When a slab model of the orthorhombic Pca21 HfO2 (010) surface (free-standing, 6 cation layers) (polar axis c, 2×1 cell, bare, doped with 1 Al for Hf and 1 interstitial H per 53 Å² cell, dopants in the second cation layer at the face with the higher vacuum level before doping) is calculated with r2SCAN on r2SCAN+rVV10 geometries (remark: not checked against measurements), the dissolution energy of aluminium from α-alumina and H2O, with monoclinic HfO2 as by-product is -0.538 eV per Al and the doping-induced shift in the vacuum-level offset (high-E_vac side minus low-E_vac side, as assigned before doping) is -0.35 eV.

When a free-standing (111) film of 6 cation layers cut from monoclinic (P21/c) ZrO2 (bare, doped with 1 Al for Zr and 1 interstitial H per 49 Å² cell, dopants in the middle layers) is calculated with one-shot HSE06 on r2SCAN+rVV10 orbitals and geometries (remark: not checked against measurements), the dissolution energy of aluminium from α-alumina and H2O, with monoclinic ZrO2 as by-product is 1.163 eV per Al.